We ran PBEsol on CoRh2Al3 (P-3m1) and found that its energy of mixing from CoAl and RhAl in the Pm-3m structure is 22.25 meV/atom, its shear modulus (Hill average) is 109.5 GPa, its Young's modulus (Hill average) is 278.9 GPa, its highest zone-centre vibration of the computed cell is 351.3 cm⁻¹, its Poisson's ratio (Hill average) is 0.274 and its longitudinal speed of sound in a polycrystal is 6.798 km/s.